Compound, Symmetry, Case, Functional, Remark, Result, experiment
ScZr5N6, C2/m, "C replacing N (C(N)) (site 1 of 2), site fraction 1/18", DFT (r2SCAN), -, a 5.608 Å; length of lattice vector b 9.720 Å; c-axis length 5.601 Å; mean dopant-site bond length (CN = 6) 2.266 Å; atomic volume change ΔΩ/Ω_0 0.511 %, -
GeSe2, P41212, -, hybrid DFT (HSE06), -, density 4.512 g/cm³; average nearest-neighbor distance 2.347 Å; a 6.236 Å; c-axis length 8.729 Å; mean Se–neighbor distance (2 nearest neighbors) 2.372 Å, GeSe2 (orthorhombic): density 4.345 g/cm³
RuAgO4, P-1, -, r2SCAN+D3(BJ)-ATM, -, average DOS within approximately ±0.4 eV of the Fermi level 0.440 states/eV per atom, -
Sr3CoPtO6, R-3c, "Al replacing Co (Al(Co)), site fraction 1/4", SOGGA, -, total spin moment per cell 7.998 Bohr magnetons; largest local spin magnetic moment μ_spin 2.348 Bohr magnetons, -
AgBi2O3F, P2_1/m, "Mg replacing Ag (Mg(Ag)), site fraction 1/4", SCAN+rVV10, doubtful: it includes the strain energy of another functional's geometry, energy of substitution -3.11 eV, -
CeNbO4, C2/c, -, PBEsol+SOC, -, magnetization M 0.16 μB/atom, -
RbTiSe2, -, "(001)-oriented film, around 8 Å in thickness, indices relative to the ordered structure's axes, outermost Se exchanged for S", HISS, -, electron affinity 3.11 eV, -
Mo5S3Se7, Cm, "sheet, 1 layer", MS0, doubtful, ionization energy 5.69 eV, -
InGaTe2, P3m1, -, HSE06+D3, -, a 4.190 Å; c-axis length 35.48 Å; density 5.416 g/cm³; average nearest-neighbor distance 2.688 Å; average interlayer distance d 8.870 Å, -
Cs4Pd2Te3Se, Pm, -, DFT (r2SCAN), -, Θ_D (elastic) 116.3 K, -
Sc2Se3, R-3m, -, DFT (LDA), doubtful: it includes the strain energy of another functional's geometry, formation energy -1.67 eV per atom, -
Hf7CrZn4N4, Cm, -, MACE-MPA-0 (machine-learned potential), -, atomic volume 15.1 Å³/atom, -